Crystal, Symmetry, System, Functional, Calculated band gap Eg [eV], measured
Ti6CSe2, C2/m, -, HSE06, 0.0, -
LaYNi₄Si₄, Cmmm, -, r²SCAN, 0.0, -
Ag, Fm-3m, (110)-plane biaxial strain: +0.75%, SCC-DFTB (tight binding), 0.0, "unstrained Ag (Fm-3m): band gap = 0 eV (a metal, no gap)"
In₂Al₄P₃Sb₃, P3m1, (0001)-plane biaxial strain: -3%, PBEsol+D3(BJ), 0.0, -
AlBNP, C2/m, -, r²SCAN+rVV10, 1.6, -
Ti3S, P6322, -, HISS+SOC, 0.0, "Ti3S (phase not stated): band gap = 0 eV (metallic, no gap)"
CoNiPt₂, P-6m2, -, WC, 0.0, -
AsSCl, P-1, cell parameters taken from AsSBr, vdW-DF, 1.7, -
Sn₃SeTe₂, P-3m1, "33% unlike-species pairs, P-3m1 ordering", HSE06, 0.0, -
ordered Mg₀.₅Cd₀.₅O, Pmmn, -, revTPSS, 1.1, -
Cd₂Ga₂O₅, R3m, -, PBEsol+D3(BJ), 0.0, -
Sr₂In₂Bi, Cmmm, -, HSE06, 0.0, -
TiNi₇, P-6m2, -, vdW-DF2, 0.0, -
AgInS₂O₈, C2/m, -, mTASK, 3.8, -
Ga, R-3m, (0001)-plane biaxial strain: -2.25%, SCAN, 0.0, "unstrained Ga (Cmce): band gap = 0 eV (a metal, no gap)"
Cd₆MgZnS₆Se₂, Fmm2, "+3.6% (010) biaxial strain, out-of-plane dimension fixed", M06-SX, 1.9, -